Calculated properties

compound	space group	functional	remark	effective mass of electrons [m₀]
orthorhombic BaLuAgSe$_3$	Cmcm, No. 63	PBEsol	-	0.61
Zn2BeHgS2Se2	P2	HISS	-	0.18
rhombohedral MgBe$_2$Zn$_2$Se$_5$	R3m, No. 160	r2SCAN	-	0.19
hexagonal LiTaO$_2$	P6$_3$/mmc, No. 194	TASK	-	1.44
AgIn3As2Se2	P-4m2	HSE06	-	0.05
cubic Sr$_3$CaSO$_3$	Pm$\bar{3}$m, No. 221	rSCAN	-	0.49
orthorhombic NaAlSTe	I2$_1$2$_1$2$_1$, No. 24	TASK	-	0.43
monoclinic ordered Mg$_{0.6}$Zn$_{0.4}$S$_{0.2}$Te$_{0.8}$	Cm, No. 8	HSE06	-	0.17
trigonal Al$_6$As$_5$Sb	P3m1, No. 156	TASK	-	0.41
NaCu3Se2	P-3m1	r2SCAN	-	0.29
SnZrHfBa3O9	P3m1	r2SCAN	-	0.83
orthorhombic Al$_3$VO$_4$Cl$_4$	Fmm2, No. 42	rVV10	doubtful	6.65